First-principles data

1. YPt₂Ge₂ (yttrium platinum germanide) (space group No. 129): DFT-r2SCAN absorption cross section per particle volume (C_abs/V) for a small sphere immersed in water, 400 to 700 nm 21 μm²/μm³, absorption cross section per particle volume (C_abs/V) for a small sphere immersed in water, 700 to 1350 nm 6.6 μm²/μm³
2. Rb₃Cr₂NpSe₆ (rubidium chromium neptunium selenide) (space group No. 12): r2SCAN+rVV10 electric field gradient Vzz at Cr -0.46 ×10²¹ V/m², electric field gradient asymmetry η at the chromium nucleus 0.38, magnitude of the Cr quadrupole coupling constant 1.67 MHz, highest-frequency Cr NQR line 0.855 MHz
3. Ca2NiPtO6 (space group C2/m): r2SCAN+U dNN(Pt–O) 1.96 Å, dNN(Ni–O) 2.01 Å, dNN(Ca–O) 2.28 Å
4. HoRuGe (holmium ruthenium germanide) (space group No. 62): DFT-r2SCAN CIE 1976 lightness 74, redness (a*) 2, color parameter b* 1, chroma C* 2
5. intermetallic TiZnSn (space group No. 38): DFT-r2SCAN CIE 1976 lightness 77, redness (a*) 1, color parameter b* 6, chroma C* 6
6. Ca2MgAsP (space group Cmc21): r2SCAN shifted to the HSE06 gap na(589 nm) 3.09, refractive index for 589 nm light polarised parallel to the b-axis 3.08, nc(589 nm) 3.07
7. SrPbGa₄O₈ (strontium lead gallium oxide) (space group No. 44): r2SCAN shifted to the HSE06 gap RI (long-wavelength limit) 1.89, ion-clamped dielectric constant 3.56, refractive index at 589 nm 1.93, long-wavelength birefringence 0.025, birefringence at 589 nm 0.035, Abbe no. 27
8. NaYCdF₆ (sodium yttrium cadmium fluoride) (space group No. 143): DFT-r2SCAN electric field gradient Vzz at Na 1.51 ×10²¹ V/m², electric field gradient asymmetry η at the sodium nucleus 0.00, magnitude of the Na quadrupole coupling constant 3.80 MHz, highest-frequency Na NQR line 1.90 MHz, electric field gradient Vzz at Y -1.85 ×10²¹ V/m², electric field gradient asymmetry η at the yttrium nucleus 0.00
9. V₂Si₄O₁₁ (space group No. 2): r2SCAN+U mean-field transition temperature TMF 33 K, θCW 26 K, bandwidth of the spin-wave dispersion 16 meV, max. magnon speed 1.3 km/s
10. Sr5Cr2N6 (space group C2/c): DFT-r2SCAN ΔEf -1.0 eV atom⁻¹
11. RbTl₂NpF₈ (rubidium thallium neptunium fluoride) (space group No. 119): DFT-r2SCAN electron effective mass 17.00 m0
12. Ca6Ag5 (space group Immm): DFT-r2SCAN Re εr at 633 nm wavelength -8.6, imaginary part of the relative permittivity at 633 nm 6.4